{"compound": "the reaction Hf(NH3)F* → Hf(NH3)* + F* on Hf/N-terminated HfN(100)", "method": "RPBE//rev-vdW-DF2", "remark": "this method puts whole depositions too far uphill", "reaction energy (each species adsorbed separately) [eV]": 0.40}
{"compound": "molybdenum (Mo)", "space_group": "Im-3m, #229", "system": "pair of substitutional copper (replacing molybdenum) and interstitial nitrogen atoms, 108-site supercell", "method": "r2SCAN", "remark": "not checked against measurements; the interaction reaches far, so further shells and periodic images may matter", "binding energy (of the most stable configuration found, positive if they attract) [eV]": 0.806}
{"compound": "amorphous As2Se3", "system": "one H2 molecule, at one cell's bottleneck, centred 2.31 Å from the nearest atom of the undisturbed glass, closest contact H to Se 2.45 Å", "method": "r2SCAN+rVV10", "remark": "not checked against measurements; a learned potential made the glass; a lower path may be missing", "barrier to permeation (highest point of the easiest path through the glass, relative to the free gas) [eV]": 0.52, "barrier to diffusion (highest point of the easiest path through the glass, relative to the lowest site) [eV]": 0.59, "zero-point correction to the barrier to permeation [eV]": 0.09}
{"compound": "clean (110) face of GaAs", "system": "reaction As(CH3)3(g) → As(CH3)2* + CH3* (dissociative adsorption; As(CH3)2 goes to the As atom and CH3 to the Ga atom) at two bonded surface atoms (bare Ga and bare As), 1.35 nm² cell", "method": "RPBE//r2SCAN+rVV10", "remark": "r2SCAN+rVV10 missed its lab check on barriers; a higher saddle may lie on the way; a lower path may exist", "activation barrier (from the adsorbed state) [eV]": 2.35, "transition-state energy (relative to the separated reactants) [eV]": 2.18, "reverse barrier [eV]": 2.07}